DFT (PBEsol) gives a neutral N vacancy (next to 2 Hf and 4 Ti) in HfTi3C2N2 (P4/mmm) (32-atom cell, from the pure elements) a defect formation energy of 3.27 eV.
vdW-DF gives Y2GeCl2 (R-3m) (remark: doubtful: the gap is so narrow that the bands may be inverted) an electron band mass of 0.33 mₑ.
DFT-LDA gives a (100)-oriented surface of TaRuCo2 (I4/mmm, tetragonal) (7.4 Å film) a theoretical E_g of 0.00 eV.
BEEF-vdW predicts that a (001)-oriented surface of Zr2IrP (P21/m, monoclinic) (14.1 Å film) has a D(E) averaged from about 0.2 eV below to about 0.2 eV above E_F of 0.789 states/eV per atom.
HSE06 hybrid DFT predicts that a (001)-oriented surface of Au2Pd3Sn2 (C2/m, monoclinic) (6.5 Å film) has a D(E) averaged from about 0.2 eV below to about 0.2 eV above E_F of 0.327 states/eV per atom.
r²SCAN-L predicts that Mg5Zn3 (P63/mcm, hexagonal) has a D(E) averaged from about 0.4 eV below to about 0.4 eV above E_F of 0.348 states/eV per atom.
r²SCAN+D3(BJ)-ATM gives the V_{Ba} (q = 0) defect in Ba2AuN2 (P-1, triclinic) (30-atom cell, from the pure elements) a defect formation energy of 3.04 eV.
r2SCAN meta-GGA gives the (010) surface of Ca2CoTeO6 (P21/c) (5.6 Å film) a surface energy per unit area of 1.25 J/m2.
HSE06 hybrid DFT gives Ti2CuH2 (I4/mmm, tetragonal) (remark: doubtful: it includes the strain energy of another functional's geometry) a formation enthalpy of -0.32 eV atom⁻¹.
rigid-ion Morse (force field) gives the (100) surface of SrZnO2 (Pnma) (14.5 Å film) (remark: doubtful: the cells may differ in a second way, such as a distortion that only some of them made, so their differences needn't come from the stated change) a surface energy per unit area of 1.52 J/m2.
r2SCAN meta-GGA gives a (110)-oriented surface of In3Se2S2 (C2/m, monoclinic) (7.4 Å film) a surface energy per unit area of 0.50 J/m2.
r2SCAN meta-GGA predicts that a two-dimensional crystal of Zr2TiPdTe8 has a lattice parameter along the a axis of 3.966 Å, a lattice parameter b of 13.36 Å and a vertical distance between the top and bottom atoms of 3.628 Å.
HSE06 hybrid DFT predicts that the V_{Au} (q = 0) defect (next to 10 Au and 2 Ca) in CaAu7 (Fm-3m, cubic) (32-atom cell) has a D(E) averaged from about 0.4 eV below to about 0.4 eV above E_F of 0.287 states/eV per atom.
r2SCAN meta-GGA predicts that the Cl_{Te} defect (3-fold site) in a sheet of arsenic telluride (As2Te3) (16.7% Cl) (remark: doubtful) has an areal strain based on area per atom of 3.172 %.
r2SCAN meta-GGA predicts that WIr3 (Pm-3m, cubic) has a D(E) averaged from about 0.4 eV below to about 0.4 eV above E_F of 0.721 states/eV per atom.
SG4 predicts that Nb substituting for Pd in PdSe2 (Pa-3) (1 in 8) has a theoretical HOMO-LUMO energy gap ΔE_HL of 0.000 eV.
PBEsol+DMFT predicts that TiNbMoCo (F-43m, cubic) has a max. long-lived d moment (PM state) of 0.293 Bohr magnetons and a largest instantaneous d-shell magnetic moment of 1.735 Bohr magnetons.
HISS gives a neutral Ti-on-V antisite in TiV2Mn (Immm) (36-atom cell) a D(E) averaged from about 0.4 eV below to about 0.4 eV above E_F of 0.682 states/eV per atom.
N12 predicts that a (010)-oriented surface of ZrAuGa (Pnma, orthorhombic) (8.0 Å film) has a D(E) averaged from about 0.2 eV below to about 0.2 eV above E_F of 0.973 states/eV per atom.
HSE06 hybrid DFT gives a (010)-oriented surface of IrCo5 (Cm, monoclinic) (6.4 Å film) a theoretical E_g of 0.00 eV.
PBEsol+SOC gives Pt4NiGa (Cmmm, orthorhombic) a magnetic moment per atom of 0.06 μ_B/atom.
r²SCAN+rVV10 gives a (110)-oriented surface of Ba4SrAu5 (P4/mmm, tetragonal) (11.0 Å film) a work function of 2.47 eV.
r²SCAN+SOC predicts that the (001) surface of BiGaO3 (Pcca) (5.0 Å film) has an ionization potential (IP) of 5.37 eV.
optB88-vdW gives the In_{Sb} (q = 0) defect (site 4 of 5) in In5AlAsSb5 (Cm, monoclinic) (36-atom cell, from the pure elements) (remark: doubtful: it includes the strain energy of another functional's geometry) a defect formation energy of 1.44 eV.
DFT (PBEsol) predicts that the Mn_{Ti} defect (next to 8 Pt, 2 Ta and 2 Ti) in Ti2TaPt3 (Imma, orthorhombic) (1 in 12) has a D(E) averaged from about 0.4 eV below to about 0.4 eV above E_F of 0.798 states/eV per atom, a spin polarisation of the electronic states near the Fermi level of -0.98 % and a maximum atom-resolved spin moment of 2.549 Bohr magnetons.
r2SCAN meta-GGA predicts that the V_{Se} (q = 0) defect (next to 1 Sc and 3 Zn) in ScInZnSe3 (P21/m, monoclinic) (24-atom cell) has a mean outward relaxation of the nearest neighbours around the defect of -0.183 Å and a largest displacement magnitude among host-lattice atoms of 0.377 Å.
DFT-LDA gives a neutral Ga interstitial in GaBP2 (Pm) (24-atom cell, from the pure elements) (remark: doubtful: it includes the strain energy of another functional's geometry) a defect formation energy of 3.95 eV.
GAM gives the V_{In} (q = 0) defect in Mg9In2Sn (P4/mmm, tetragonal) (24-atom cell) a D(E) averaged from about 0.4 eV below to about 0.4 eV above E_F of 0.425 states/eV per atom.
HSE06 hybrid DFT gives a (11-20)-oriented surface of CoNi3 (R-3m, rhombohedral) (3.7 Å film) a work function of 4.13 eV.
LDA+SOC gives the Zr_{Ca} defect in CaLaAl2Si2 (P-3m1, trigonal) (1 in 4) a ΔE_sub of -0.08 eV.
r2SCAN meta-GGA gives Rh3Si (I4/mcm, tetragonal) an atomic volume of 13.3 Å^3/atom.
DFT-LDA gives ZrAgPdSn (F-43m, cubic) (remark: doubtful: it includes the strain energy of another functional's geometry) a ΔE_mix vs. Fm-3m ZrPd2Sn and Fm-3m ZrAg2Sn of -28.05 meV atom⁻¹.